a-InGaZnO4 at a low density of 5.24 g/cm³, O atom (neighbours In at 2.09 Å (which has 4 O), Zn at 2.13 Å (5 O), In at 2.14 Å (4 O), Zn at 2.15 Å (4 O); 3.6 Å from the defect) at an O vacancy (charge +1; the missing O was bonded to 1 In, 1 Ga and 1 Zn; nearest metals In at 1.8 Å, Zn at 2.1 Å, Ga at 2.8 Å, In at 3.0 Å and Ga at 3.3 Å) by r²SCAN (remark: a learned potential made the glass; this form is never the stable one in HSE06) => net s spin on the atom (in its PAW sphere) 0.006 electrons, net p spin on the atom (in its PAW sphere) 0.052 electrons